HSE06 predicts that a Pb-on-Ga substitution (11-fold site) in Ga₄Mg₇ in P-6m2 (1 of 12 replaced) has a substitution energy E_sub of 0.33 eV. MACE-MPA-0 (machine-learned potential) gives Cu₂NiSr(11-20) in R-3m (8.2 Å thick film) a surface energy per unit area of 0.95 J m⁻². HSE06 predicts that a neutral missing N atom (site 4 of 4) in GaScY₆N₈ in R-3m (calculated in a cell of 48 atoms) has a calculated maximum bandgap in the neighbourhood of the Fermi energy of 0.797 eV and a calculated energy gap between occupied and unoccupied states of 0.000 eV. PBEsol gives a Li-on-Mg substitution in RuMg₂H₄ in Cmcm (1 of 16 replaced) a substitution energy E_sub of 0.90 eV. r2SCAN gives ZnPd₇As₂Te₂ in C2/m an a-axis length of 5.566 Å, a cell length b of 5.569 Å and a c lattice constant of 14.84 Å. r2SCAN predicts that a Cd-on-Sn substitution in Sn₂FeNb₆ in P31m (1 of 6 replaced) has an a-axis length of 7.469 Å, a c lattice constant of 3.381 Å, a doped-site bond distance d_avg, averaged over the 9 nearest neighbours of 2.887 Å and a relative change in volume per atom of -0.240 %. PBEsol predicts that N substituting for S (6-fold site) in Nb3S4 in P63/m (1 in 16) has a substitution energy E_sub of 1.08 eV. SCAN predicts that a B-on-C substitution in Ti₂Hf₂CN₃ in P4/mmm (1 of 4 replaced) (remark: doubtful: it includes the strain energy of another functional's geometry) has a substitution energy E_sub of 0.71 eV. r2SCAN+rVV10 gives a Zn-on-Co substitution (site 1 of 4) in SnCo₈Sc₃ in P3m1 (1 of 24 replaced) (remark: doubtful: it includes the strain energy of another functional's geometry) a substitution energy E_sub of -0.08 eV. PET-OMAD-S (machine-learned potential) predicts that Zr4Ru3Rh in Amm2 (remark: doubtful: the cell and its end members may not have kept one structure) has a mixing enthalpy with respect to Cmcm ZrRh and Cmcm ZrRu of 3.665 meV per atom. HSE06 gives CuZr₂Hf in P4/mmm a calculated bandgap energy of 0.00 eV. PBEsol+D3 gives the (11-20) surface of CsPo in P63/mmc (6.2 Å film) (remark: doubtful) a work function of 1.56 eV. PBEsol predicts that NbZrHf₂N₃ in R3m has a lowest zone-center optical phonon frequency (negative if imaginary) of 58.45 1/cm. PBEsol gives the (110) surface of Y3PdCu2 in P4/mmm (9.7 Å film) a surface energy per unit area of 1.16 J m⁻². OFR2 predicts that Al₂Ga₈RhIr in I422 has a cell volume per atom of 16.2 A^3/atom. PBEsol predicts that neutral S on the Se site (site 1 of 2) in Pb₇S₄Se₃ in C2/m (vs. pure elements, 42 atoms/cell) has a defect formation enthalpy ΔH_f of -0.03 eV. r2SCAN gives BiCuCa(110) in F-43m (11.6 Å thick film) a work function of 3.38 eV. N12 gives a C-on-N substitution (site 2 of 3) in In₅ScN₆ in P31m (1 of 18 replaced) a substitution energy E_sub of 3.43 eV. r2SCAN+rVV10 predicts that an ultrathin sheet of TiHf₃S₄Se₄ in Pm (2-layer) has an E_vac − E_VBM of 5.99 eV. PBEsol gives P substituting for Ge (next to 4 Pt) in Ti4Pt3NiGe4 in Amm2 (1 in 8) a calculated maximum bandgap in the neighbourhood of the Fermi energy of 0.789 eV and a calculated energy gap between occupied and unoccupied states of 0.000 eV. r2SCAN-L predicts that a Hg-on-In substitution in FeInF₃ in Pm-3m (1 of 8 replaced) has a spin polarization P close to the Fermi level of -99.99 %, a M_tot per cell of 33 μ_B and a maximum local spin moment of 3.768 μ_B. PET-MAD-S 1.6 (machine-learned potential) predicts that NbZrHf₂N₄ in P-6m2 has a heat of formation of -1.80 eV/atom. HSE12s predicts that Zr₄ScSe₈ in R-3m has a density of states N(E) averaged over approximately E_F ± 0.4 eV of 0.346 states/eV per atom. PBEsol predicts that Ni₃Co(11-20) in P-6m2 (7.4 Å thick film) has a surface energy per unit area of 2.81 J m⁻².